fcc copper by LDA -> elastic stiffness c44 99.78 GPa, Poisson's ratio (Hill) 0.349, polycrystalline longitudinal sound velocity 5.335 km s⁻¹, isotropic aggregate V_S 2.572 km s⁻¹, Debye temperature from elastic constants 387.8 K [measured: C44 75.1 GPa (A1, single crystal, 298 K, adiabatic), Poisson's ratio 0.35 (annealed), longitudinal speed of sound 5 km/s (298 K), transverse speed of sound 2.26 km/s (polycrystal, 293 K), Debye temperature 345 K (calorimetric)]
cubic TiZn₃ (space group Pm-3m, no. 221), in the VZn₃ lattice by WC -> elastic stiffness c44 117.8 GPa, Poisson's ratio (Hill) 0.318, polycrystalline longitudinal sound velocity 5.809 km s⁻¹, isotropic aggregate V_S 3.002 km s⁻¹, Debye temperature from elastic constants 422.0 K